compound & symmetry & system & functional & remark & result \\
\hline
elementary step Rh(CH2CHCHCH2)* + O* → Rh(CH2CHCHCH)* + OH* on Rh(111) & - & - & harmonic transition-state theory on optB88-vdW//rev-vdW-DF2 & the same calculation in rev-vdW-DF2 missed its lab check on barriers & log10 of the forward rate constant in s⁻¹ at 200 °C, per site at unit coverages -2.3; log10 of the forward rate constant in s⁻¹ at 300 °C, per site at unit coverages 0.4; log10 of the forward rate constant in s⁻¹ at 400 °C, per site at unit coverages 2.3; log10(k_rev/s⁻¹) at 300 °C, per site at unit coverages 1.6 \\
S at the Σ7 symmetric tilt GB with (321) boundary plane and [-111] rotation axis in fcc Ir & - & Ir-site substitution at the site of greatest compression, GB area per solute 0.83 nm² & r²SCAN & this method missed its lab check & E_seg relative to a substitutional site in bulk Ir (negative if bound) -0.18 eV \\
vdW trilayer of MoS2 (AbA, bottom), MoS2 (BaB, middle) and WS2 (AcA, top) & - & site letters run upward, cations lowercase and anions uppercase, layers constrained to equal in-plane lattice constants & LDA & not checked against measurements & VBM relative to the vacuum level above -5.498 eV; energy of the conduction band bottom with the top-side vacuum level set to zero -4.552 eV \\
V_O near the a-Al2O3/a-InGaZnO4 interface & - & a-Al2O3 side, 5.1 Å from interface 2, site with 3 Al nearest neighbors, Fermi level at the valence band maximum of a-InGaZnO4, O2 molecule reference & r²SCAN & one site in one model; includes a wider rearrangement of the stack; not converged with the cell's size; a lower structure may be missing; not checked against measurements & ΔE_f, charge state +2 -0.06 eV \\
clean Ge(001)-(2×1) surface & - & reaction SiH2Cl2(g) → SiHCl2* + H* (dissociative adsorption) at neighbouring atoms of two dimers in one row (bare Ge and bare Ge), A = 2.56 nm² per surface cell & r2SCAN+rVV10 & - & ZPE contribution to the surface reaction barrier E_a, referenced to the adsorbed reactant -0.06 eV; zero-point energy correction to the transition-state energy relative to the separated reactants -0.05 eV; ZPE correction to the adsorption energy of the unreacted adsorbed state 0.01 eV; zero-point energy correction to the reaction energy from the separated reactants to the product 0.00 eV \\
V_O near the a-HfO2/a-InGa3Zn2O8 interface & - & interface 1, depth 0.7 Å into a-InGa3Zn2O8, CN(Ga) = 1, CN(Hf) = 1, CN(Zn) = 1, Fermi energy at the a-InGa3Zn2O8 VBM, molecular O2 as reference & HSE06 & one site in one model; includes a wider rearrangement of the stack; not converged with the cell's size; not checked against measurements & ΔE_f, charge state +1 0.90 eV \\
antimony-doped wurtzite GaN (8.33% of cation sites) & - & 0 GPa, Ga44Sb4N48 quasirandom supercell, single configuration & GGA-PBEsol & not checked against measurements; the gap is narrow, which makes responses unsure & longitudinal acoustic velocity along c (open circuit) 7.30 km s⁻¹ \\
vacant O site near the interface of (001)-oriented monoclinic HfO2 on amorphous SiO2 & - & 3.5 Å from interface 2 in a-SiO2, coordinated by 2 Si & r²SCAN & one site in one model; shallow levels aren't counted; includes a wider rearrangement of the stack & stable charge q for E_F at the VBM of monoclinic HfO2 2 e; charge state of lowest formation energy, Fermi level at the CBM of monoclinic HfO2 0.00 e \\
a-InGaZnO4 & - & Ga atom (neighbours O at 1.80, 1.84, 1.88 and 1.89 Å; nearest metal Ga at 2.71 Å), non-defective cell, melt-quench realization 7 & r2SCAN ΔSCF & not checked against measurements; a learned potential made the glass & Ga 2p binding energy relative to the average for gallium in the defect-free film 0.65 eV \\
removal of CO from gaseous RuI2(CO)4 to leave RuI2(CO)3 & - & - & ωB97M-V//ωB97X-D3(BJ) & not checked against measurements & D_0 1.29 eV \\
hydroxyl-terminated α-Al2O3(0001) at a bridging OH coverage of 15.3 nm⁻² & - & C atom (in C8H10O2Ru; bonded to O and Ru; one of 2 alike) of the adsorbed product of the step Ru(dmbd)(CO)3 → Ru(dmbd)(CO)2* + CO (dmbd = 2,3-dimethylbutadiene), coverage 0.73 × 10¹⁴ cm⁻² & HSE06 ΔSCF on r2SCAN+rVV10 geometries & its lab check passed, but had no case like this; the product may have lower forms & binding energy E_b of the carbon 1s level with respect to the vacuum level of the surface without adsorbates (calibrated to one measured line) 291.93 eV \\
zinc-blende GeSi & - & Rh substitutional on Si, ordered alloy, total magnetic moment 0 μB for q = +1 and 1 μB for q = 0 & DD-r2SCAN & the same atoms are lower as another defect; such barriers missed their lab check, and real ones can be far lower & Marcus activation energy for electron capture by the defect in charge state +1 0.45 eV; hole capture barrier from Marcus theory (initial charge state 0) 0.23 eV \\
amorphous Ga-Zn oxide (Ga:Zn = 1:1) & - & Zn atom (bonded to 4 O; 3.08 Å from the defect) at an O vacancy holding one H (charge -1; as H on metal; the missing O was bonded to 2 Ga and 1 Zn; nearest metals Ga at 1.9 Å, Zn at 1.9 Å, Ga at 2.4 Å, Zn at 3.2 Å and Ga at 3.3 Å) & LAK on r2SCAN geometries & such values missed their lab check; a learned potential made the glass; metals trap two of the electrons, and in HSE06 such forms are almost never as stable as charge +1 & electric quadrupole interaction constant C_Q(⁶⁷Zn) -21.5 MHz \\
gas-phase dissociative electron attachment e⁻ + ZnEt(NHtBu) → ZnEt + NHtBu⁻ & - & - & r2SCAN-D4//ωB97X-D3(BJ) & not checked against measurements & thermochemical threshold at 0 K 2.48 eV \\
C & Fd-3m & cleavage on the (100) plane, cut between atomic planes 0.89 Å apart & PBEsol on rescaled r2SCAN geometries & not checked against measurements; may be of another magnetic state & relaxed cleavage energy (sum over both faces, 1×1 cell) 17.84 J m⁻²; rigid decohesion energy (sum over both surfaces, no relaxation) 18.45 J m⁻²; peak cohesive stress in unrelaxed cleavage, approximated by the stress at r2SCAN's peak-stress opening 213.2 GPa \\
gas-phase reaction Hf(CH2Ph)Cl3 → HfCl3 + CH2Ph & - & - & ωB97M-V//PBE0-D3(BJ) & not checked against measurements & reaction enthalpy for bond cleavage at 298 K 284.1 kJ mol⁻¹; ΔG (298 K, 1 bar) 232 kJ mol⁻¹; ΔG (500 K, 1 bar) 194 kJ mol⁻¹; ΔG (700 K, 1 bar) 156 kJ mol⁻¹ \\